Computed values

Formula  Space group  Case  Theory  Remark  Result
beta-trisilicon tetranitride  #176  O–Al complex (ON–AlSi), N sublattice position coordinated by 3 Si atoms, mean separation 1.73 Å, total spin magnetization 0 μB (charge state 0), 1 μB (charge state -1)  r2SCAN  one charge is never the lowest (negative U); one vibration describes it poorly; such values missed their lab check  S (q = 0, from the q = -1 geometry) 48; accepting-mode phonon energy ħΩ for charge state 0, along the 0/-1 configuration coordinate 66 meV; accepting-mode phonon energy ħΩ for charge state -1, along the 0/-1 configuration coordinate 38 meV; PL FWHM (0 K, hole capture, initial charge -1) 0.56 eV
bare bixbyite Y2O3(111)  -  reaction Y(CF3COO)3* + 3 H* (on O) → Y vacancy holding 3 H + Y(CF3COO)3(g) at a top Y atom (originally bonded to 5 O), 1.94 nm² cell  rev-vdW-DF2//r2SCAN+rVV10  not checked against measurements; a state may be metastable  ΔE<sub>des</sub> of the etch product 5.64 eV
RuSi (ruthenium monosilicide)  #221  freestanding 1.86 nm (110) film, number of atomic layers N = 9  r2SCAN  -  density of states at the Fermi level 0.247 states/(eV atom)
second intermediate in the aqueous cleavage of the Si-N bond of Si(OH)3-NHSi(OH)3 (a cluster model of silicon nitride) by HO2⁻ (keeping its O-O bond)  -  3 further explicit waters, etchant at 1 mol/L, associative path; at this point: adduct  ωB97M-V/SMD//B3LYP-D4  -  Si-N Wiberg bond order (bond to the leaving group) 0.41; partial charge on the central Si from IAO population analysis 1.84 e; charge of the departing N atom in the intrinsic atomic orbital basis -0.97 e
surface reaction Si<sub>3</sub>H<sub>8</sub>_ad → SiH<sub>3</sub>SiH<sub>2</sub>SiH<sub>2</sub>_ad + H_ad on Si-terminated WSi<sub>2</sub>(112) (tetragonal phase) in the presence of 8.0 coadsorbed Cl per nm²  -  cell cross-section 1.24 nm^2  harmonic transition-state theory on RPBE//rev-vdW-DF2  the layer has a lower arrangement that the search missed; the surface itself rearranges; counts from the reactant's rearranged layer; the top may be too high, as its layer is in a higher form than the reactant's; may include a further rebuilding of the surface; any barrier to entering the layer is left out  log10 of the reactive uptake coefficient at 300 °C, excluding site blocking by the layer -22.4
amorphous In-Ga oxide (In:Ga = 2:1)  -  Ga atom (neighbours O at 1.82, 1.85 and 1.86 Å; H at 1.57 Å; nearest metal Ga at 3.14 Å; 1.57 Å from the defect) at an O vacancy holding one H (charge -1; as H on metal; the missing O was bonded to 1 In and 2 Ga; nearest metals In at 1.7 Å, Ga at 1.9 Å, Ga at 2.4 Å, In at 3.2 Å and Ga at 3.4 Å)  HSE06 ΔSCF on r2SCAN geometries  not checked against measurements; a learned potential made the glass; it may ionize in a larger cell; metals trap two of the electrons, and in HSE06 such forms are almost never as stable as charge +1; without the cell's charged background, about 0.2 eV higher per unit of positive charge  Ga 2p core-level binding energy shift relative to the Ga average in the defect-free film -0.52 eV
a shorted capacitor of wurtzite Al0.67Sc0.33N (0001) between Pt(111) electrodes  -  8 cation planes thick, ordered alloy with zigzag chains of the rarer cation, fcc Pt strained to fit the film, single domain, with In in place of all the outermost cations at its top interface  r2SCAN+rVV10  not checked against measurements; an interface reacted  energy of the up-polarized state relative to the down-polarized state -1.69 J m⁻²; top-electrode bias that makes the up and down polarization states degenerate, to first order 0.77 V
amorphous indium gallium zinc oxide with an atomic ratio of In:Ga:Zn = 1:1:2  -  O atom (bonded to 2 Ga and 1 Zn; to 2 Ga without the defect; 2.87 Å from the defect) at an O vacancy with one H 4.8 Å away (charge -1; as H on metal; the missing O was bonded to 1 In and 2 Zn; the metals nearest to the vacant site are In at 1.4 Å, Zn at 2.0 Å, Zn at 2.5 Å, Zn at 3.1 Å and Zn at 3.3 Å)  r2SCAN  such values missed their lab check; a learned potential made the glass; metals trap two of the electrons, and in HSE06 such forms are almost never as stable as charge +1  electric quadrupole coupling constant C_Q of the O-17 nucleus 5.05 MHz; quadrupolar asymmetry parameter η<sub>Q</sub> 0.63
short-circuited capacitor of monoclinic P21/c HfO<sub>2</sub> (001) between O-terminated IrO<sub>2</sub>(100) electrodes  -  8 cation planes thick, clamped to the polar phase's lattice, twofold axis a along the polar phase's long axis, rutile IrO2 strained to fit the film, abrupt single-domain model  RPBE on r2SCAN+rVV10 geometries  not checked against measurements; the electrode is strained by up to 5.1%; an electrode reconstructed  out-of-plane electric field strength in the film 1.5 MV/cm
amorphous SiO2 with 1.4 free OH per nm²  -  ligand transfer O* + PF5 → O-PF4* + F*, which hands F to a top Si atom (originally bonded to 4 O), 1.45 nm² cell  transition-state theory on RPBE//r2SCAN+rVV10  not checked against measurements; one patch of a glass that a learned potential made; the site is in a strained three-membered ring; the surface is metastable, as it has a lower form  log10 of the gas-surface reaction rate per open site in s⁻¹ at 1 Torr and 150 °C, gas phase as the initial state -11.0; log10 of the gas-surface reaction rate per open site in s⁻¹ at 1 Torr and 250 °C, gas phase as the initial state -8.9; log10 of the gas-surface reaction rate per open site in s⁻¹ at 1 Torr and 350 °C, gas phase as the initial state -7.4
non-crystalline In-Zn oxide of metal composition In:Zn = 1:3  -  O atom (bonded to 1 In and 3 Zn; 3.15 Å from the defect) at an O vacancy holding one H (charge +1; as H on metal; the missing O was bonded to 4 Zn; nearest metals Zn at 1.9 Å, Zn at 2.0 Å, Zn at 2.0 Å, Zn at 3.0 Å and Zn at 3.5 Å)  LAK on r2SCAN geometries  such values missed their lab check; a learned potential made the glass  electric quadrupole coupling constant C_Q of the O-17 nucleus 2.03 MHz
amorphous Nb2O5  -  reaction Nb-O + CH3OH → Nb-OCH3 + H-O of one molecule with one Nb-O bond, at one 1.8 Å bond picked for a low product, with the attacked Nb bonded to 5 O, and the leaving O to 2 Nb at an angle of 142° to the bond, in the product  r2SCAN+rVV10  a learned potential made the glass; other bonds change too; the attacked bond doesn't fully break  partial charge of the attacked niobium from Bader analysis 2.87 e; atoms-in-molecules (AIM) net charge of the leaving oxygen -1.25 e; QTAIM charge of the molecule's O atom -1.18 e; net Bader charge on the transferring H 0.63 e